DFT results

Compound, Symmetry, Theory, Theoretical E_gap [eV]
C2H6N2O, P2_12_12_1, DFT-HSE06, 6.07
NiAu6Zn2, C2/m, DFT-HSE06, 0.00
Y3Co4Al4, I-43m, DFT-r2SCAN, 0.00
K2CuP3S9, P2_1/c, r2SCAN+rVV10, 2.03
SrSeS2, C2/c, DFT-HSE06, 1.65
SrCo2Si2, Cmcm, DFT-HSE06, 0.00
TaOIBrCl, C2/m, DFT-HSE06, 2.34
Rb2Hg2UBr6, C2/m, DFT-HSE06, 2.31
smithsonite (ZnCO3), -, GW (G₀W₀@r2SCAN), 6.93
CaRu2O6, P-31m, DFT-HSE06, 2.36
Na2BeGeTe4, I-4, DFT-HSE06, 1.53
YAgSeS, R-3m, DFT-HSE06, 2.42